First-principles data

Formula, Symmetry, System, Theory, Remark, Result
InGeS3, "P-31m, No. 162", phosphorus replacing sulfur (PS), r2SCAN+rVV10 with HSE06 band edges, -, charge-state transition level (-/0) referenced to the VBM 0.83 eV; charge-state transition level (-/0) under the CBM 1.08 eV
(041) BaSiN2 surface, "Cmce, No. 64", Ba termination above N and SiN, r²SCAN, -, vertical relaxation of surface barium (negative towards the centre of the slab) -0.17 Å
InCdAsS, "R3m, No. 160", "magnesium replacing indium (MgIn), in the growth environment that most promotes this defect", r2SCAN+rVV10 with HSE06 band edges, -, defect formation energy at the valence band maximum (q = 0) 1.64 eV; defect formation energy at the valence band maximum (q = -1) 1.67 eV
rubidium cadmium chloride (RbCdCl3), "Pnma, No. 62", chlorine self-interstitial (Cl_i), r2SCAN+rVV10 with HSE06 band edges, -, no. of unpaired e⁻ (charge +1) 0.00; no. of unpaired e⁻ (charge 0) 1; no. of unpaired e⁻ (charge -1) 0.00
monoclinic ZrO2, P21/c, Al on Zr's site next to Sr on Zr's site, r²SCAN, the host may rearrange around Al_Zr–Sr_Zr(0); the host may rearrange around Sr_Zr(0), pair binding energy for Al_Zr⁰ + Sr_Zr⁰ ⇌ (Al_Zr–Sr_Zr)⁰ (positive = bound) 1.44 eV
HgIn4As4Se, R3m, "In vacancy, site 3a at 0 0 0.6, in the growth that favours it most", r2SCAN+rVV10 with HSE06 band edges, -, defect formation energy at the valence band maximum (q = +1) 2.09 eV; defect formation energy at the valence band maximum (q = 0) 2.39 eV; defect formation energy at the valence band maximum (q = -1) 3.05 eV
(10-14) rhombohedral lanthanum cobalt manganite surface, -, "O termination above O and La2CoMnO2, from the bulk band edges", HSE, -, IP 6.17 eV
(010) SnLa surface, "Cmcm, No. 63", La termination above Sn, r²SCAN, -, half the trace of the surface stress tensor (tensile positive) 0.8 N/m